DFT results

We ran r²SCAN+rVV10 with HSE06 band edges on rhombohedral Ga<sub>3</sub>PO<sub>7</sub> (11-20) covered by orthorhombic Ca<sub>2</sub>Sn (101) and found that its valence offset (film less substrate) is 4.64 eV and its conduction offset (film less substrate) is -0.45 eV.